HSE06-D3(BJ)//r2SCAN+rVV10 gives the reaction Y(Me2amd)* + F* + H(Me2amd)(g) → Y(Me2amd)2* + HF(g) (Me2amd = N,N'-dimethylacetamidinate) at a top Y atom (originally bonded to 8 F) on YF₃(010) surface (cell area 1.66 nm²) (remark: not checked against measurements; a state may be metastable) a ΔE_rxn for the ligand-uptake step of 0.83 eV.
LAK on r2SCAN geometries predicts that Be-substituted InAs (F-43m, 3.7% Be occupancy on the In site, 6.6×10²⁰ cm⁻³) (periodic dopant array, charge state q = 0, cell fixed to the undoped r2SCAN+rVV10 lattice, no SOC) (remark: not checked against measurements) has a valence band maximum relative to the Fermi level of 0.186 eV and an E_C − E_F of 0.797 eV.
r2SCAN predicts that Te solute atom at an Mo lattice site, coherent TB on (112), in Mo (Im3̄m) (remark: not checked against measurements) has a segregation energy at the site closest to the fault plane (negative = bound) of -0.368 eV and a segregation energy at the lowest-energy site near the fault (negative = bound) of -0.397 eV.
HSE06 on r2SCAN geometries predicts that an O atom (bonded to 1 In and 2 Ga; to 2 In and 2 Ga without the defect; 1.95 Å from the defect) at an O vacancy (charge +2; the missing O was bonded to 1 In, 1 Ga and 1 Zn; nearest metals In at 2.1 Å, Ga at 2.3 Å, Zn at 2.4 Å, In at 3.0 Å and In at 3.4 Å) in amorphous InGaZnO₄ (remark: such values missed their lab check; a learned potential made the glass) has a ¹⁷O quadrupolar coupling constant C_Q of 5.32 MHz.
LDA gives HfO₂:(Lu,Ta) in the polar Pca2₁ phase, on 12.5% and 12.5% of cation sites respectively (zero pressure, single Hf₂₄Lu₄Ta₄O₆₄ SQS realization, uniform (no nucleation or domain walls) switching via Pbcm with through-plane O displacement past the cations) (remark: not checked against measurements) a ferroelectric switching barrier of 157.5 meV per formula unit, a total energy change on polarization reversal with the dopant configuration frozen of -0.1 meV per formula unit and a half the switched polarization along c of 67.1 μC/cm2.
PBE0-D3(BJ)//ωB97X-D3(BJ) gives the pre-reactive complex of the abstraction Nb(CH₃O)₅ + H → Nb(CH₃O)₄(HCHO) + H₂ in the gas phase (calculated as a doublet) (remark: not checked against measurements) an enthalpy relative to the separated reactants at 298 K of -2.0 kJ mol⁻¹.
ωB97M-V//ωB97X-D3(BJ) predicts that gaseous ZrCl2Br (name: bromodichlorozirconium) has a ΔE_relax (cation, neutral geometry → cation geometry) of -0.21 eV.
HSE06 gives interstitial Zr in diamond cubic Si (Fd-3m) (charge +1, spin 3/2, about Td symmetry, nucleus: Si with 4 Si at 2.32 to 2.47 Å and 1 Zr at 2.53 Å, 2.53 Å from the atom with the most spin, mean of 4 alike) a Voronoi spin population of the atom of 0.074 electrons, an atomic p spin population ρ_p (PAW sphere) of -0.007 electrons and a d-projected spin magnetization within the atom's PAW sphere of 0.017 electrons.